Ru(0001), with a full layer of H in fcc hollows, Al atom (bonded to C and 2 Cl, and to Ru of the surface) of intact adsorbed AlMeCl2, coverage 0.99 per nm² by r2SCAN on r2SCAN+rVV10 geometries => Bader charge of Al (ground state) 2.27 e, Bader charge of Al (with the core hole, counting its charge) 2.03 e, adsorbate's gain of Bader electrons with the core hole (which overstates the charge transfer) 0.78
amorphous Al<sub>2</sub>O<sub>3</sub> with a surface OH density of 7.2 nm⁻², surface Al atom (bonded to 4 O, and to N of the adsorbate; 1.7 Å below the adsorbate-free surface's top heavy atom) beside intact adsorbed Mo(NtBu)2(NMe2)2, surface concentration Γ = 0.45 nm⁻² by r2SCAN on r2SCAN+rVV10 geometries (remark: one small patch, and a learned potential made the glass; the surface is metastable, as it has a lower form; at best metastable, as a reacted form is lower; a bond of the surface opens) => Bader charge of Al (ground state) 2.50 e, Bader charge of Al (with the core hole, counting its charge) 2.89 e
TiN(111)/orthorhombic Hf<sub>0.5</sub>Zr<sub>0.5</sub>O<sub>2</sub>/TiN(111) stack with 5.6 additional O atoms per nm², added Al atom (bonded to 4 O at 1.78 to 1.82 Å; 3.1 Å into the orthorhombic Hf0.5Zr0.5O2 from the electrode's outer plane that the polarization points away from) at Al on Zr's site (3.1 Å into the orthorhombic Hf0.5Zr0.5O2 from the electrode's outer plane that the polarization points away from) in a stack by DFT (r2SCAN) (remark: one small model of the interface; the oxide has a head-to-head domain wall) => Bader charge of Al (ground state) 2.57 e, gain of electrons on the atom with a core hole (in the bands within about 1 eV of the Fermi level) 0.05
adsorbate-free Al (111) facet, surface Al atom (bonded to 9 Al, and to Si of the adsorbate; 0.1 Å above the adsorbate-free surface's top heavy atom) beside the adsorbed product of the step SiCl4 → SiCl3* + Cl*, surface concentration Γ = 0.91 nm⁻² by r2SCAN on r2SCAN+rVV10 geometries (remark: the product may have lower forms) => Bader charge of Al (ground state) 0.63 e, Bader charge of Al (with the core hole, counting its charge) -1.00 e
AlN (aluminum nitride), Zn–vacancy defect pair (Zn<sub>Al</sub>–Vac<sub>N</sub>), charge -2, atom: Al with 3 N at 1.90 to 1.94 Å and 1 Zn at 2.62 Å, 1.9 Å from the defect by DFT (r2SCAN) (remark: leaves out electrons in basins with no nucleus) => Bader charge of Al (ground state) 1.77 e, change in the Bader charge of Al (from the perfect crystal) -0.64 e
Pd2Si (space group P-62m), Al migration by the vacancy mechanism, on Pd's site, paired with a vacancy of Pd by DFT (r2SCAN) => Bader charge of Al (in the lowest state) 1.94 e, magnetic moment of Al (in the lowest state) 0 μB, relaxation volume (in the lowest state) -0.3 Å³, shortest Al-Pd distance (in the lowest state) 2.62 Å, shortest Al-Si distance (in the lowest state) 2.72 Å
TiO<sub>2</sub>(001) (anatase, hydroxylated, terminal OH at 4.7 nm⁻²), Al atom (bonded to 2 C and Cl, and to O of the surface) of intact adsorbed AlMe2Cl, surface concentration Γ = 0.78 nm⁻² by r2SCAN on r2SCAN+rVV10 geometries (remark: the real surface's full reconstruction is left out; at best metastable, as a reacted form is lower) => Bader charge of Al (ground state) 2.35 e, Bader charge of Al (with the core hole, counting its charge) 2.50 e, adsorbate's gain of Bader electrons with the core hole (which overstates the charge transfer) 0.16
hydroxylated monoclinic HfO<sub>2</sub>(-111) surface (2.3 terminal OH/nm², 2.3 bridging OH/nm²), Al atom (in C3H7AlO; bonded to O, and to 3 O of the surface) of the adsorbed product of the step O-H* + O-AlMe(OiPr)* → (O)2Al(OiPr)* + CH4 (earlier: AlMe2(OiPr) monomer binds at O-H and loses Me as CH4), surface concentration Γ = 0.76 nm⁻² by r2SCAN on r2SCAN+rVV10 geometries (remark: the product may have lower forms) => Bader charge of Al (ground state) 2.45 e, Bader charge of Al (with the core hole, counting its charge) 2.86 e, adsorbate's gain of Bader electrons with the core hole (which overstates the charge transfer) 0.45